Computed values

Crystal	Functional	Remark	Result
LaAlO₃ (101̄4) (R3̄c)/LaFeO₃ (100) (Pnma) interface	r²SCAN+rVV10 with HSE06 band edges	-	valence band offset ΔEv (positive if lower in LaFeO₃) -0.87 eV; conduction band offset ΔEc (positive if lower in LaFeO₃) 0.72 eV
Cr₃Zr–amorphous HfO₂ interface	r²SCAN with HSE06 band edges	a learned potential made the glass; doubtful	p-type Schottky barrier 4.189 eV
LaCu2 on SiGe(001)	r²SCAN	-	specific interfacial energy -1.40 J/m^2
Pm-3m Pd3Sn(110) on F-43m GaP(110)	r²SCAN+rVV10	-	shortest interatomic distance across the interface 2.29 Å; interfacial dipole -0.38 eV